Computed values

HfSnO₄ in P2₁/m, (0 1 0) face, 3.4 Å thick film; MACE-MPA-0 (machine-learned potential); surface energy σ: 0.76 J/m²
rock salt yttrium nitride, (1 1 0) face, 5.2 Å thick film; GGA-PBEsol (remark: doubtful: it includes the strain energy of another functional's geometry); surface energy σ: 2.69 J/m²
AlIr in R-3m, (11-20) surface, 5.6 Å film; r²SCAN (remark: doubtful: it includes the strain energy of another functional's geometry); surface energy σ: 2.27 J/m²
C49 zirconium disilicide, (0 0 1) face, 3.7 Å thick film; r²SCAN (remark: doubtful: it includes the strain energy of another functional's geometry); surface energy σ: 1.61 J/m²